DFT results

amorphous SiO2 with 4.1 OH per nm², band of the O-H stretch of hydrogen-bonded OH bonded to Si (the 2nd highest in wavenumber of 3 such; one mode per cell) at the reacting site after the step O-H* + SiMe3(NEt2) → O-SiMe2(NEt2)* + CH4, 1.5 nm² cell; DFT (PBEsol) (remark: such values missed their lab check in r2SCAN+rVV10; one small patch, and a learned potential made the glass; the product may have lower forms); harmonic vibrational wavenumber ν̃: 3011 1/cm